amorphous InGaZnO4 of low density (4.75 g/cm³), Ga atom (bonded to 4 O; 3.62 Å from the defect) at an O vacancy (charge +2; the missing O was bonded to 1 In, 1 Ga and 2 Zn; nearest metals Zn at 2.0 Å, Ga at 2.1 Å, Zn at 2.1 Å, In at 2.9 Å and Zn at 3.1 Å) by LAK on r2SCAN geometries (remark: such values missed their lab check; a learned potential made the glass) -> quadrupole coupling C_Q of ⁷¹Ga -32.0 MHz
amorphous SiO2 with 4.1 OH per nm², Al atom (in C2H6Al; bonded to 2 C, and to 2 O of the surface) of reacted AlHMe2 (split into C2H6Al (on O) and H (on Si)), coverage 0.69 per nm² by r2SCAN+rVV10 (remark: one small patch, and a learned potential made the glass; the surface is metastable, as it has a lower form; other products may be lower) -> shortest bond length Al-C 1.95 Å, longest bond length Al-C 1.96 Å, shortest bond length Al-O (to the surface) 1.77 Å, longest bond length Al-O (to the surface) 2.09 Å, height above the adsorbate-free surface's top heavy atom -0.5 Å
aqueous-phase ligand exchange [Cu(H2O)4]⁺ + C2H3N4⁻ → [Cu(C2H4N4)(OH)] + 3 H2O, ligand, in any protonation state: 3-amino-1,2,4-triazole by ωB97M-V/SMD//B3LYP-D4 with 12 explicit outer waters plus a DLPNO-CCSD(T) correction found without them (remark: the same calculation in ωB97M-V/SMD missed its lab check; the method's mean absolute error on like measurements is 2.3 log units) -> log10 of the binding constant at 25 °C 13.3
Si(001)-(2×1) with its surface layer replaced by Ge, otherwise H-covered, reaction AsHC(CH3)3* → AsH2* + CH2C(CH3)2(g) (β-hydride elimination; the group's β H atom goes to the As atom that bore the alkyl) at the two atoms of one dimer (Ge-AsHC(CH3)3 and Ge-H), 2.36 nm² surface cell by RPBE//r2SCAN+rVV10 (remark: not checked against measurements; a lower path may exist; a structure isn't fully relaxed) -> activation barrier 1.78 eV, reverse barrier (from the adsorbed products) 1.27 eV
In in place of one Si atom in the top plane of the Ru/Si-terminated CsCl-type RuSi(110) surface by rev-vdW-DF2 (remark: this method missed its lab check on pure metals) -> substitution energy (In taken from gaseous InH3 minus 3/2 H2, Si returned to solid Si) -2.12 eV, segregation energy (from the like site 4.2 Å deep, negative if this site is favored) -2.19 eV
Al(111) (clean surface), C atom (bonded to 3 H and C) of intact adsorbed acetic acid, surface coverage 0.91 nm⁻² by r2SCAN ΔSCF on r2SCAN+rVV10 geometries (remark: not checked against measurements) -> core-level C 1s binding-energy shift (relative to C bonded to 3 H and C in gaseous AcOH, after adding the adsorbate-free surface's work function) -2.40 eV, initial-state part of the C 1s shift (relative to C bonded to 3 H and C in gaseous AcOH, after adding the adsorbate-free surface's work function) -0.19 eV, final-state (screening) part of the C 1s shift (relative to C bonded to 3 H and C in gaseous AcOH, after adding the adsorbate-free surface's work function) -2.21 eV
clean MgO(100), Si atom (bonded to 4 Cl, and to O of the surface) of intact adsorbed SiCl4, surface coverage 0.71 nm⁻² by PBEsol ΔSCF on r2SCAN+rVV10 geometries (remark: not checked against measurements; a bond of the surface opens) -> core-level Si 2p3/2 binding-energy shift (relative to Si bonded to 4 Cl in gaseous SiCl4) -2.26 eV
the reaction O2* → 2 O* on Ru(0001) precovered with 2.9 tmm per nm², 1.02 nm² cell, tmm: trimethylenemethane by RPBE//rev-vdW-DF2 (remark: an adsorbed state may be short-lived; no saddle, as the path falls straight to the products; the top lies below the separated reactants or products) -> energy of the proposed path's top above the adsorbed reactant -0.12 eV
the aqueous equilibrium [Au(H2O)2]⁺ + Cl⁻ ⇌ [AuCl(H2O)] + H2O by LC-ωPBE-D3(BJ)/SMD//B3LYP-D4 with no outer waters (remark: the same calculation in ωB97M-V/SMD missed its lab check; the method's mean absolute error on like measurements is 8.8 log units) -> log10 of the binding constant at 25 °C 18.6
anatase TiO2 with 2 Ga for Ti and 2 Cl for O in 8 formula units, lowest arrangement found, stress-free by HSE06 on r2SCAN+rVV10 geometries (remark: the same calculation in r2SCAN+rVV10 missed its lab check; the anatase cell is probably only metastable; these methods wrongly put other TiO2 phases below rutile) -> energy relative to the rutile phase -65.2 meV per formula unit
H-terminated Si(110) (one H per top Si atom) with 4.8 H per nm² additionally adsorbed, reaction 1/2 H2(g) → H(surface), 1.25 nm² surface cell by rev-vdW-DF2//r2SCAN+rVV10 (remark: r2SCAN+rVV10 missed its lab check on metals; a rebuilt layer, which a real surface needn't reach) -> mean reaction energy (from zero up to this coverage) 0.08 eV, mean reaction energy (from 3.2 per nm² up to this coverage) 0.04 eV
monoclinic HfO2 in P21/c, Na on Hf's site, net spin 3 μB at charge +2 and 2 μB at charge +1 by HISS (remark: the spin is unsure; the same atoms are lower as another defect; the host itself traps this carrier about as well; this method missed its lab check) -> transition level above valence band (+2/+1) 0.87 eV, transition level below conduction band (+2/+1) 5.71 eV
HCl* → Cl* + H* on the Si-terminated PtSi(011) surface (b < a < c setting) by RPBE//rev-vdW-DF2 -> activation barrier from the adsorbed reactant 0.15 eV, energy of the transition state relative to the gas-phase reactant 0.20 eV
tetragonal molybdenum disilicide by r2SCAN meta-GGA (remark: not checked against measurements) -> product ρλ of resistivity and mean free path (constant mean free path, along a) 64.6 ×10⁻¹⁶ Ω m², product ρλ of resistivity and mean free path (constant mean free path, along c) 50.0 ×10⁻¹⁶ Ω m², product ρλ of resistivity and mean free path (constant mean free path, averaged over directions) 58.9 ×10⁻¹⁶ Ω m²
sinoite (disilicon dinitride oxide), oxygen divacancy (V_O–V_O), ground-state configuration in each charge state by DD-r2SCAN (remark: not checked against measurements) -> transition level above valence band (0/-1) 6.20 eV, pressure coefficient of the transition level's height above the valence band (0/-1) 23 meV/GPa, pressure coefficient of the transition level's depth below the conduction band (0/-1) 40 meV/GPa
the third intermediate in the aqueous cleavage of the Si-N bond of Si(NH2)F2-N(SiH3)2 (a cluster model of silicon nitride) by acid hydrolysis with H3O⁺, 3 further explicit waters, etchant at 1 mol/L, associative path; at this point: adduct by ωB97M-V/SMD//B3LYP-D4 -> Si-N Wiberg bond order (bond to the leaving group) 0.48, intrinsic atomic orbital charge on the central Si 1.93 e, intrinsic atomic orbital charge on the leaving N -1.09 e, Si-O Wiberg bond order (new bond) 0.82
monoclinic zirconium oxide, substitutional rhodium on the zirconium site, net magnetization 2 μB (q = +1), 1 μB (q = 0) by r2SCAN meta-GGA (remark: this method missed its lab check) -> transition level above valence band (+1/0) 0.63 eV, transition level below conduction band (+1/0) 3.52 eV
Ta(CH3O)* on the N-terminated ε-TaN(10-11) surface by RPBE//rev-vdW-DF2 (remark: the same calculation in rev-vdW-DF2 missed its lab check) -> formation energy (against Ta(s), CH4(g), H2O(g) and H2(g)) 0.44 eV
the gas-phase ion-pair formation e⁻ + SiCl2(OH2) → SiCl2⁻ + H2O⁺ + e⁻ by ωB97M-V//ωB97X-D3(BJ) (remark: not checked against measurements) -> thermochemical threshold energy at 0 K 11.87 eV
amorphous mixed oxide of indium, gallium and zinc in the atomic proportions 2:1:1, O atom (bonded to 1 In and 2 Ga at 1.85 to 2.24 Å), sample 6, generated by quenching, no defect introduced by r2SCAN with semicore states (remark: such values missed their lab check; a learned potential made the glass) -> quadrupole coupling C_Q of ¹⁷O 5.46 MHz
polar orthorhombic (Pca21) Hf0.5Zr0.5O2 with Ga on 6.25% of the cation sites and compensating vacancies on 1.56% of the O sites, (001) film at -3% biaxial strain, one quasi-random Hf15Zr15Ga2O63 cell, uniform polarization reversal with oxygen crossing the cation planes, through Pbcm by DFT (PBEsol) (remark: the same calculation in r2SCAN+rVV10 missed its lab check; real films switch at far lower fields) -> intrinsic coercive field from the path's steepest slope (forward) 13.4 MV/cm, intrinsic coercive field from the path's steepest slope (backward) 12.9 MV/cm
the gas-phase dissociative ionization e⁻ + NbI3 → NbI2 + I⁺ + 2 e⁻ by B2GP-PLYP-D3(BJ)//ωB97X-D3(BJ) (remark: not checked against measurements; includes a large, rough spin-orbit shift) -> thermochemical threshold energy at 0 K 13.35 eV
4H-silicon carbide, nitrogen–oxygen defect pair (N_i–O_i), 4H polytype, charge +2, spin 1/2, about Cs symmetry, nucleus: Si with 1 N at 1.68 Å, 1 O at 1.74 Å and 2 C at 1.77 Å, 1.68 Å from the atom with the most spin by DD-PBE0 on HSE06 geometries (remark: the isotropic part lacks core polarization) -> isotropic ²⁹Si hyperfine coupling a 17.3 MHz, axial ²⁹Si hyperfine coupling b (A∥ = a + 2b) -0.43 MHz
Br2/α-Al2O3(0001) adsorption system, fluorinated surface with 15.3 bridging fluorine atoms/nm², molecular adsorption, coverage 0.73 nm⁻² by rev-vdW-DF2//r2SCAN+rVV10 (remark: not checked against measurements) -> adsorption energy (negative if bound) -0.18 eV
reaction Ir(hfac)* + O* → Ir* + CF3C(O)2CHC(CF3)O* on Ir(111), hfac: hexafluoroacetylacetonate by RPBE//rev-vdW-DF2 (remark: the saddle is only one stage's, and another may be higher; DFT didn't follow the whole path) -> activation barrier from the separately adsorbed reactants 3.46 eV
*HCN → *CN + *H on the N/Ti-terminated TiN(100) facet by optB88-vdW//rev-vdW-DF2 (remark: not checked against measurements) -> reaction energy (each species adsorbed separately) -0.08 eV
monoclinic gallia, carbon interstitial defect, total magnetization (μB): 1 for q = +3, 0 for q = +2, metastable minimum for q = +2 by HSE06 + one-dimensional multiphonon theory (remark: one charge is never the lowest (negative U); a lower electronic state was found; one vibration describes it poorly; the host also self-traps holes; other routes probably dominate; the repulsion is overstated; such values missed their lab check badly, and real capture can be far faster) -> direct multiphonon capture cross-section at 300 K (hole capture at charge +2) 3e-24 cm², direct multiphonon capture cross-section at 450 K (hole capture at charge +2) 4.2e-23 cm², direct multiphonon capture coefficient at 300 K (hole capture at charge +2) 1.8e-17 cm³/s, activation energy of the capture cross-section near 300 K (hole capture at charge +2) 0.19 eV
boron nitride in P63mc, slip by 1/3[-12-10] on the (10-10) plane, interplanar spacing 1.47 Å at the slip plane by LDA on r2SCAN geometries (remark: not checked against measurements; the true top may lie between two points) -> unstable stacking fault energy (also relaxed sideways) 4725 mJ/m²
the reaction NiCp(NO)* → Ni(cyclo[CCHCHCHCH])(NO)* + H* on Al/Ni-terminated NiAl(110) by harmonic transition-state theory on optB88-vdW//rev-vdW-DF2 (remark: the same calculation in rev-vdW-DF2 missed its lab check on barriers) -> log10 of the forward rate constant in s⁻¹ (200 °C) -3.3, log10 of the forward rate constant in s⁻¹ (300 °C) -0.5, log10 of the forward rate constant in s⁻¹ (400 °C) 1.4, log10 of the backward rate constant in s⁻¹ (300 °C, per site at unit coverages) 5.1, log10 of the reaction probability per collision from the gas (300 °C) 0.0
amorphous mixed oxide of indium, gallium and zinc in the atomic proportions 2:1:2, O atom (bonded to 2 In and 1 Zn; 3.00 Å from the defect) at an O vacancy (charge +2; the missing O was bonded to 1 In, 1 Ga and 1 Zn; nearest metals Zn at 2.3 Å, Ga at 2.7 Å, In at 3.0 Å, In at 3.1 Å and Ga at 3.4 Å) by HSE06 on r2SCAN geometries (remark: such values missed their lab check; a learned potential made the glass) -> quadrupole coupling C_Q of ¹⁷O 5.91 MHz
Gd/F co-doped HfO2 (antipolar o-phase, Pbca, 3.12% Gd on cation sites, 1.56% F on anion sites), 0 GPa, Hf31GdO63F quasirandom supercell, single configuration by r2SCAN+rVV10 (remark: not checked against measurements) -> energy relative to the polar Pca21 phase -18.1 meV per formula unit
bare W(110) slab, reaction Mo(PhEt)2 → C16H19Mo* + H* (by C-H scission; Mo(PhEt)2 = bis(ethylbenzene)molybdenum) at a full inhibitor layer of 3-hexyne (bound by hexyne → C6H9* + ½ H2; 3.4 per nm²), 1.48 nm² supercell, gas pressure 10 Pa by transition-state theory on r2SCAN+rVV10 (remark: not checked against measurements; with estimated vibrations) -> Arrhenius activation energy of the reaction from the adsorbed state (250 °C) 1.64 eV, log10 of the prefactor of the reaction from the adsorbed state in s⁻¹ (250 °C) 11.6, log10 of the rate constant of the reaction from the adsorbed state in s⁻¹ (250 °C) -4.2, log10 of the reverse rate constant in s⁻¹ (250 °C) 7.2